First-principles data

| Formula | Symmetry | Functional | Electronic density of states near the Fermi level (within about 0.4 eV) [states/eV per atom] |
|---|---|---|---|
| Ni9MoTi2 | P4/mmm, #123 | GGA-PBEsol | 1.108 |